First-principles data

compound, symmetry, system, theory, result
B2 Ba1 Rh3, P6/mmm, -, r2SCAN, lattice parameter a 5.743 angstrom; lattice parameter c 2.958 angstrom
ordered HfSb0.25As0.5P0.25, P-6m2, "substitutional tin impurity at the antimony site, 1 out of 4", r2SCAN, lattice parameter a 3.804 angstrom; lattice parameter c 12.96 angstrom; average distance from the impurity site to the 6 nearest atoms 2.909 angstrom; volumetric strain based on volume per atom 0.115 %